Calculated properties

| Compound | Space group | Case | Functional | Result |
|---|---|---|---|---|
| Sc₅AuAl₄ | P4/mmm | (101) facet, 9.9 Å thick film | BEEF-vdW | density of states within about 0.2 eV of the Fermi level 0.834 states/eV per atom |
| Cr₂NbMoN₄ | P3m1 | - | PBEsol | density of states within about 0.2 eV of the Fermi level 0.489 states/eV per atom; shear modulus (Hill average) 231.0 GPa; Young's modulus (Hill average) 570.9 GPa; elastic constant C11 622.0 GPa; elastic constant C12 198.4 GPa; elastic constant C13 199.8 GPa |
| CaAuAs | P-6m2 | (11-20) facet, 19.5 Å thick film | HSE12s | density of states within about 0.2 eV of the Fermi level 0.180 states/eV per atom |
| Y3CoTe | P21/m | (010) surface, 5.8 Å film | HSE06 | density of states within about 0.2 eV of the Fermi level 0.714 states/eV per atom |
| Zr₂Co₂Sn | P4/mbm | (101) facet, 11.9 Å thick film | PBEsol | density of states within about 0.2 eV of the Fermi level 0.883 states/eV per atom |
| Ta8Pt | I4/mmm | (100) surface, 9.6 Å film | r2SCAN+SOC | density of states within about 0.2 eV of the Fermi level 1.037 states/eV per atom |
| WRu₂Ga | P4/mmm | (110) facet, 6.3 Å thick film | PBEsol | density of states within about 0.2 eV of the Fermi level 0.883 states/eV per atom |
| La4InTe3 | I4/mmm | (100) surface, 9.6 Å film | HSE06 | density of states within about 0.2 eV of the Fermi level 0.368 states/eV per atom |
| AuAgIn | - | (001) film, about 9 Å thick | r²SCAN | density of states within about 0.2 eV of the Fermi level 0.277 states/eV per atom |
| LaYAsSb | R3m | - | HSE12s | density of states within about 0.2 eV of the Fermi level 0.090 states/eV per atom |
| Zr₂Zn₂GaAl | P-6m2 | (11-20) facet, 8.5 Å thick film | r2SCAN-L | density of states within about 0.2 eV of the Fermi level 0.568 states/eV per atom |
| CoTeS | P3m1 | 2D slab, 1 monolayer | r2SCAN+rVV10 | density of states within about 0.2 eV of the Fermi level 0.389 states/eV per atom |
| La2Cu3Si | P63/mmc | (10-10) surface, 14.3 Å film | vdW-DF3-opt1 | density of states within about 0.2 eV of the Fermi level 0.647 states/eV per atom |
| Co₂AuCuSn₄ | P-3m1 | - | PBEsol | density of states within about 0.2 eV of the Fermi level 0.604 states/eV per atom |
| MnPt₂Al | - | (110)-cut slab, approx. thickness 12 Å, In instead of the outermost Al | BEEF-vdW | density of states within about 0.2 eV of the Fermi level 0.399 states/eV per atom; spin polarisation near the Fermi level -11.28 %; largest spin moment on one atom 4.067 μB |
| Ta4Rh5 | - | (100) film, about 8 Å thick ({110} on the underlying cubic axes), with Cu for the outermost Rh | PBEsol | density of states within about 0.2 eV of the Fermi level 0.784 states/eV per atom |